Calculated properties

Crystal; Case; Theory; Remark; Initial-state contribution to the In 1s binding energy shift from the average over In atoms in the defect-free film [eV]; Initial-state chemical shift of the In 1s XPS binding energy from the same atom's defect-free value [eV]
a-InGaZnO4 (cooling rate 270 K/ps); "In atom (bonded to 5 O; 3.93 Å from the defect) at an O vacancy (charge +2; the missing O was bonded to 2 In and 1 Zn; nearest metals Zn at 2.0 Å, In at 2.5 Å, In at 2.6 Å, Zn at 2.8 Å and Zn at 3.0 Å)"; r2SCAN; "not checked against measurements; a learned potential made the glass; includes a lasting rearrangement of the glass; without the cell's charged background, about 0.2 eV higher per unit of positive charge; with the core hole its sign may differ"; 0.19; 0.04